Computed values

Q: What does PBEsol give for (In, W) co-doped anatase TiO2 (2 In_Ti + 1 W_Ti in 16 f.u.) (lowest-energy config. found, stress σ = 0) (remark: the same calculation in r2SCAN+rVV10 missed its lab check; the rutile cell can't hold a distortion that may lower it; these methods wrongly put other TiO2 phases below rutile)?
A: The total energy referenced to the rutile polymorph is -26.4 meV per formula unit.

Q: What does HSE06 on r²SCAN+rVV10 geometries give for α-PbO2-type TiO2 with 4 Sb for Ti and 1 Ti vacancy in 16 formula units (lowest arrangement found, stress-free) (remark: the same calculation in r2SCAN+rVV10 missed its lab check; the rutile cell can't hold a distortion that may lower it; these methods wrongly put other TiO2 phases below rutile; the α-PbO2-type cell's phonons weren't tested)?
A: The total energy referenced to the rutile polymorph is 30.5 meV per formula unit.